{"compound": "K₂CaCeTe₄ (potassium calcium cerium telluride)", "space_group": "P2/m", "method": "r2SCAN+rVV10", "energy separation between the two highest valence bands [eV]": 0.01}
{"compound": "Ag2ScAlSe4", "space_group": "Pmn21", "method": "r2SCAN+rVV10", "energy separation between the two highest valence bands [eV]": 0.02}
{"compound": "Zn(NH3)2Cl2", "space_group": "Ima2", "method": "r2SCAN+rVV10", "energy separation between the two highest valence bands [eV]": 0.15}
{"compound": "LuBa₂O₃Br", "space_group": "P4/nmm", "method": "r2SCAN", "energy separation between the two highest valence bands [eV]": 0.00}
{"compound": "ErCsGeTe₃", "space_group": "P2₁/m", "method": "r2SCAN+rVV10", "energy separation between the two highest valence bands [eV]": 0.00}
{"compound": "CsKS₂H₂", "space_group": "Pm", "method": "r2SCAN+rVV10", "energy separation between the two highest valence bands [eV]": 0.02}
{"compound": "CaKPSe₄", "space_group": "P2₁/m", "method": "r2SCAN+rVV10", "energy separation between the two highest valence bands [eV]": 0.07}
{"compound": "ZnBaOS", "space_group": "P3m1", "method": "r2SCAN", "energy separation between the two highest valence bands [eV]": 0.44}
{"compound": "Ca₂AgScTe₄ (calcium silver scandium telluride)", "space_group": "P2/m", "method": "r2SCAN+rVV10", "energy separation between the two highest valence bands [eV]": 0.28}
{"compound": "Zn₂SnO₄ (zinc tin oxide)", "space_group": "P4₁22", "method": "r2SCAN", "energy separation between the two highest valence bands [eV]": 0.00}
{"compound": "C15H13ClN4O", "space_group": "P-1", "method": "r2SCAN+rVV10", "energy separation between the two highest valence bands [eV]": 0.00}
{"compound": "Ag2TiI6O18", "space_group": "R-3", "method": "r2SCAN", "energy separation between the two highest valence bands [eV]": 0.00}
{"compound": "SnO(SeO3)", "space_group": "Ima2", "method": "r2SCAN", "energy separation between the two highest valence bands [eV]": 0.00}
{"compound": "Sr₃GeO₅", "space_group": "I4/mcm", "method": "r2SCAN", "energy separation between the two highest valence bands [eV]": 0.00}
{"compound": "NaBaTbCl₆ (sodium barium terbium chloride)", "space_group": "P3̄1c", "method": "r2SCAN+rVV10", "energy separation between the two highest valence bands [eV]": 0.00}
{"compound": "C11H15N5O2", "space_group": "P-1", "method": "r2SCAN+rVV10", "energy separation between the two highest valence bands [eV]": 0.11}